CaBiS2F, Br atom occupying a S lattice site (4-fold site) in a sheet, doped with 25% bromine by DFT (r2SCAN) (remark: doubtful) => work function 6.0 eV
Ru [Fm-3m], (001) surface, 3.8 Å film by DFT (PBEsol) => work function 4.9 eV [experimental value: Ru (P63/mmc): work function = 5.52 eV ((001) face, macroscopic work function)]
(11-20) ScTaC2 surface [R-3m], 6.3 Å thick film by DFT (PBEsol) => work function 3.5 eV
(11-20) Hf4C3N surface [R-3m], 6.5 Å thick film by DFT (PBE) => work function 3.2 eV
(10-10) TaMoN2 surface [P-3m1], 9.9 Å thick film by DFT (PBE) => work function 4.2 eV
ThB6 [Pm-3m], (311) surface, 4.9 Å film by DFT (PBEsol) => work function 4.3 eV [experimental value: ThB6 (Pm-3m): work function = 2.92 eV (thermionic emission)]
(100) CaPd2Ge2 surface [I4/mmm], 8.5 Å thick film by DFT (r2SCAN) => work function 4.1 eV
(010) Hf2Ta3C5 surface [Immm], 9.0 Å thick film by DFT (PBEsol) => work function 3.7 eV
(100) ZrCuSiAs surface [P4/nmm], 3.6 Å thick film by DFT (PBEsol) => work function 4.8 eV
(010) FeSb2 surface [Pnnm], 9.6 Å thick film by WC (remark: doubtful) => work function 4.7 eV
(10-10) YTaC2 surface [R-3m], 3.8 Å thick film by DFT (r2SCAN) => work function 3.4 eV
rutile VO2 [P42/mnm], (001) surface, 8.2 Å film by DFT-LDA => work function 5.0 eV [experimental value: VO2 (P21/c): work function = 4.81 eV]
(010) Ti2SiGe surface [C2/m], 7.3 Å thick film by DFT (PBEsol) => work function 4.0 eV
MoNi, (110)-cut slab, roughly 11 Å in thickness, a {100} face of the cubic parent, outermost nickel substituted with platinum by DFT (r2SCAN) => work function 4.8 eV
(100) TiMoGe2Si2 surface [C2], 8.4 Å thick film by DFT (PBEsol) => work function 4.4 eV
(11-20) ZnAl3C3 surface [R3m], 5.1 Å thick film by DFT-LDA => work function 4.3 eV
(010) HfZrTiN3 surface [Imm2], 6.7 Å thick film by r2SCAN+SOC => work function 2.3 eV
VMn [Pm-3m], (110) surface, 4.0 Å film by DFT-LDA (remark: doubtful) => work function 4.8 eV
(11-20) TaNbN surface [P3m1], 6.2 Å thick film by AM05 => work function 3.0 eV
CoNiAl2 [P21], (001) surface, 9.1 Å film by vdW-DF2 => work function 4.4 eV
(010) CoFe surface [P2_1/m], 12.0 Å thick film by DFT (PBEsol) => work function 4.7 eV
Mn2PdNi, (110) film, about 8 Å thick (on the ordered crystal's own axes), with Cr for the outermost Mn by DFT (r2SCAN) => work function 4.4 eV
LaOs2Si2 [I4/mmm], (100) surface, 4.2 Å film by DFT (r2SCAN) => work function 4.1 eV
(100) Y2Sc2InN5 surface [C2/m], 4.7 Å thick film by DFT (PBE) => work function 3.2 eV
Cu, (0001)-cut slab, roughly 15 Å in thickness, outermost Cu sites occupied by Ag by DFT (PBE) => work function 4.6 eV
(100) Au3In surface [I4/mmm], 4.1 Å thick film by PBE+D3(BJ) => work function 4.4 eV
BeFeNiSi, (110) film, about 8 Å thick, with Ga for the outermost Be by DFT (PBE) => work function 4.6 eV
(100) CrCoCu surface [Imm2], 5.0 Å thick film by DFT (PBEsol) (remark: doubtful) => work function 4.8 eV
(110) MgTiCu2 surface [P4/mmm], 4.4 Å thick film by DFT (PBE) => work function 3.9 eV
(110) L10 NiCu surface [P4/mmm], 14.0 Å thick film by DFT (r2SCAN) => work function 4.9 eV
(11-20) RuCo surface [R-3m], 3.9 Å thick film by DFT (PBEsol) (remark: not the ground state) => work function 4.5 eV
(100) MgCdZnO3 surface [P2_1/m], 5.5 Å thick film by DFT (r2SCAN) => work function 4.0 eV